[LAK on r2SCAN geometries] amorphous In-Ga-Zn-O (In:Ga:Zn = 3:1:2), Zn atom (bonded to 4 O at 1.97 to 2.06 Å), defect-free, quenched sample 5 (remark: such values missed their lab check; a learned potential made the glass; the sign means little, as η is near 1): quadrupole coupling C_Q of ⁶⁷Zn = 15.6 MHz
[r2SCAN ΔSCF] amorphous gallium zinc oxide with an atomic Ga:Zn ratio of 1:1, O atom (neighbours Ga at 1.82 Å (which has 4 O), Ga at 1.83 Å (4 O), Ga at 2.19 Å (5 O); 2.4 Å from the defect) at interstitial H (charge -1; as H on metal; nearest metals Ga at 1.6 Å, Ga at 2.2 Å, Ga at 3.0 Å, Zn at 3.1 Å and Zn at 3.3 Å) (remark: not checked against measurements; a learned potential made the glass; usually not the lowest form at this charge; without the cell's charged background, about 0.2 eV higher per unit of positive charge): core-level O 1s binding-energy shift (relative to its element's mean in the defect-free film) = -0.23 eV
[optB88-vdW//rev-vdW-DF2] the reaction SiH2N(CH3)2* → SiHN(CH3)2* + H* on Si-terminated C49-TiSi2(021) (axes a < c < b) (remark: the same calculation in rev-vdW-DF2 missed its lab check): activation barrier from the adsorbed reactant = 0.33 eV
[r2SCAN on r2SCAN+rVV10 geometries] clean Ir(111), Cl atom (in Cl2Si; bonded to Si) of reacted SiH2Cl2 (split into Cl2Si (on Ir) and 2 × H (on Ir)), coverage 0.98 per nm² (remark: other products may be lower): Bader charge of Cl (ground state) = -0.73 e, Bader charge of Cl (with the core hole, counting its charge) = -0.05 e, adsorbate's gain of Bader electrons with the core hole (which overstates the charge transfer) = 0.78
[LAK on r2SCAN geometries] amorphous In2O3, In atom (bonded to 5 O; 3.93 Å from the defect) at an O vacancy (charge 0; the missing O was bonded to 4 In; nearest metals In at 1.8 Å, In at 2.0 Å, In at 2.6 Å, In at 3.0 Å and In at 3.7 Å) (remark: such values missed their lab check, which had only other elements; a learned potential made the glass; it may ionize in a larger cell): quadrupole coupling C_Q of ¹¹⁵In = -245 MHz
[r2SCAN+rVV10] acetylacetone (enol) adsorbed on Si(111), with one H on each top Si atom, coverage 0.87 per nm², intact (remark: at best metastable, as a reacted form is lower in r2SCAN+rVV10): net Bader charge on the adsorbate = -0.01 e, vacuum level shift on adsorption = -0.45 eV
[PBEsol (partly with r2SCAN force constants) + T-matrix and Boltzmann transport] c-boron phosphide, substitutional N on the P site (N_P), neutral, 1e20 defects/cm³ (remark: the same calculation in r2SCAN missed its lab check): lattice thermal conductivity at 200 K = 645 W/(m K), lattice thermal conductivity at 400 K = 263 W/(m K), lattice thermal conductivity at 600 K = 169 W/(m K)
[PBEsol] single Cu adatom on monolayer MoS₂ (remark: the same calculation in r2SCAN+rVV10 missed its lab check on metal adatoms): adsorption energy from the free atom (negative if bound) = -1.797 eV
[PBE0-D3(BJ)] the gas-phase reaction SiCl2F2 → SiClF2 + Cl: reaction enthalpy at 298 K = 468.2 kJ/mol, reaction entropy at 298 K and 1 bar = 147 J/(mol K)
[detailed balance with unit sticking on RPBE//rev-vdW-DF2] BH₂N(CH₃)₂ on Mo(111) (remark: the same calculation in rev-vdW-DF2 missed its lab check on binding energies): log10 of the desorption rate constant in s⁻¹ (200 °C) = 9.4, log10 of the desorption rate constant in s⁻¹ (300 °C) = 10.8, log10 of the desorption rate constant in s⁻¹ (400 °C) = 11.8
[r2SCAN+rVV10] borophosphosilicate glass with three B and two P to 14 Si (modelled as Si28B6P4O75), one CO2 molecule, at one cell's lowest site, centred 2.8 Å from the nearest atom of the undisturbed glass, closest contact C to O 2.82 Å (remark: not checked against measurements; the glass is a bond-switching model): solution energy (from the free gas, negative if bound) = -0.51 eV, zero-point correction to the solution energy = 0.03 eV
[HSE06 on r2SCAN geometries] InGaZnO₄ in the amorphous phase, In atom (neighbours O at 2.11, 2.14, 2.16, 2.20 and 2.27 Å; nearest metal In at 3.22 Å; 4.95 Å from the defect) at an O vacancy (charge +1; the missing O was bonded to 1 In, 1 Ga and 2 Zn; nearest metals Ga at 1.9 Å, Zn at 2.2 Å, Zn at 2.3 Å, In at 2.4 Å and Zn at 3.3 Å) (remark: not checked against measurements; a learned potential made the glass; it may ionize in a larger cell; this method's Ga and In couplings were 30 to 70% too small in two measured radicals; the isotropic part lacks core polarization; this form is never the stable one in HSE06): isotropic ¹¹⁵In hyperfine coupling = 182 MHz, principal ¹¹⁵In hyperfine value (smallest in size) = 179 MHz, principal ¹¹⁵In hyperfine value (middle in size) = 179 MHz, principal ¹¹⁵In hyperfine value (largest in size) = 188 MHz
[transition-state theory on HSE06-D3(BJ)//r2SCAN+rVV10 with a CCSD(T) cluster correction] Si₀.₅Ge₀.₅(100)-2×1 with one H saturating the dangling bond of each dimer atom, etch step (*Si)Si(OH)3 + H2O(g) → *SiH + Si(OH)4(g) (H2O breaking the last Si-Si back bond; once the site has reacted with 2 H2O), at the Si that starts bonded to O at 1.63, O at 1.64, O at 1.65 and Si at 2.36 Å, whose 2.36 Å bond breaks, 1.22 nm² cell (remark: r2SCAN+rVV10 missed its lab check on barriers; one random arrangement of the alloy): log10 of the rate of crossing the barrier in s⁻¹ (from the gas at 1 Torr, per free site, 25 °C) = -19.1, log10 of the rate of crossing the barrier in s⁻¹ (from the gas at 1 Torr, per free site, 250 °C) = -10.3, log10 of the rate of crossing the barrier in s⁻¹ (from the gas at 1 Torr, per free site, 600 °C) = -5.5, log10 of the rate constant of crossing the barrier in s⁻¹ (from the adsorbed state, 25 °C) = -14.8, log10 of the rate constant of crossing the barrier in s⁻¹ (from the adsorbed state, 250 °C) = -3.5, log10 of the rate constant of crossing the barrier in s⁻¹ (from the adsorbed state, 600 °C) = 2.4
[HSE06] Ca-Ti co-doped wurtzite GaN with 4.17% Ca and 4.17% Ti on the cation sites, stress-free, one quasi-random Ga44Ca2Ti2N48 cell (remark: not checked against measurements): lattice constant a = 3.214 Å, lattice constant c = 5.199 Å
[RPBE on rescaled rev-vdW-DF2 geometries] stepped Rh(211) with one Rh atom at a depth of 2.2 Å replaced by As (remark: the same calculation in rev-vdW-DF2 missed its lab check on pure metals): substitution energy (As taken from gaseous AsH3 minus 3/2 H2, Rh returned to solid Rh) = -0.66 eV, segregation energy (from the like site 4.5 Å deep, negative if this site is favored) = -0.35 eV
[HSE06] Si dangling bond (backed by three O) near the interface of SiO2 on Si(001) under 1.5% biaxial tension, 3.6 Å into the amorphous SiO2 from interface 2 (remark: one site in one model): net spin moment (charge state 0) = 1 μB, length of the Si atom's shortest bond, to O (charge state 0) = 1.626 Å, intrinsic atomic orbital (IAO) charge of the Si atom (charge state 0) = 1.40 e, largest Hirshfeld spin of one atom, on Si (charge state 0) = 0.70 μB
[HSE06-D3//r2SCAN+rVV10] imidazole adsorbed on α-cristobalite SiO2(101) with 2.4 OSiMe3 and 2.4 OH per nm², coverage 0.61 per nm², intact (remark: not checked against measurements; one of several forms of this termination): adsorption energy (negative if bound) = -0.88 eV
[r2SCAN+rVV10] β-ZrF4(100), reaction ZrBr* + F* + SiBr4(g) → ZrBr2* + SiFBr3(g) at a top Zr atom (originally bonded to 6 F), 1.54 nm² cell (remark: not checked against measurements; a state may be metastable): reaction energy of the ligand's uptake = -0.20 eV
[transition-state theory on rev-vdW-DF2//r2SCAN+rVV10] TiN(111) capped by 1 ML O in the next-layer N positions, with one in three O bearing H, reaction SiMe2(NMe2)2 → SiC6H18N2(H)* (in which the surface's O-H bond parts, with what it took from the surface in brackets; SiMe2(NMe2)2 = bis(dimethylamino)dimethylsilane), 0.93 nm² cell, gas at 10 Pa (remark: this method missed its lab check on sticking probabilities; no saddle was found; the product can fall back, so it assumes a further step that takes 1 s): log10 of the net rate per site in s⁻¹, ignoring competing reactions (150 °C) = -1.9, log10 of the net rate per site in s⁻¹, ignoring competing reactions (250 °C) = -4.3, log10 of the net rate per site in s⁻¹, ignoring competing reactions (350 °C) = -6.0, log10 of the net rate per site in s⁻¹, ignoring competing reactions (450 °C) = -7.2
[ωB97X-D3(BJ)] gaseous Zn(OH)(Me-amd)⁻, doublet, anion of: (N,N'-dimethylacetamidinato)(hydroxo)zinc (remark: the ion is at best metastable): Zn-O distance = 1.905 Å, Zn-N distance (center to ligand) = 2.157 Å, N-Zn-N angle = 62 degrees, N-Zn-O angle = 118 degrees
[r2SCAN+rVV10] wurtzite cadmium sulfide in P6₃mc, No. 186, substitutional In on the Cd site (In_Cd): distance from the In atom to its nearest neighbour, S (charge +1) = 2.46 Å, displacement of the In atom from the lattice site (charge +1) = 0.01 Å
[ωB97M-V/C-PCM//B3LYP-D4] Si(GeH₃)(OH)₂–GeH₃ + H₃O⁺(aq) (Si–Ge acid hydrolysis, SiGe cluster model), 3 further explicit waters, etchant at 1 mol/L, an alternative to the lowest path found, associative path (remark: this method missed its lab check; a structure keeps a stray imaginary mode; probably too high, as the hydronium must stay beside the bond; ωB97M-V's barriers for Ge and SiGe are far above those from measured etch rates): Gibbs energy barrier at 25 °C (largest rise from the reactants or any minimum reached first) = 151.2 kJ/mol
[r2SCAN + T-matrix and Boltzmann transport] zinc-blende InAs in F-43m, interstitial Si, charge +2, no free-carrier scattering (remark: this method missed its lab check on dopants that give free carriers; the defect's scattering is probably a little low; the host's gap nearly or wholly closes in this functional): threshold defect concentration (lowering the lattice thermal conductivity at 300 K by 10%) = 1.3e+19 cm⁻³, threshold defect concentration (lowering the lattice thermal conductivity at 300 K by 50%) = 2.6e+20 cm⁻³
[scalar-relativistic r2SCAN] sulfur–scandium neutral-atom pair in isolation, lowest electronic state found, relative to the separate atoms (remark: not checked against measurements): interaction energy (1.6 Å apart) = 1.244 eV, interaction energy (1.8 Å apart) = -3.420 eV, interaction energy (2 Å apart) = -5.131 eV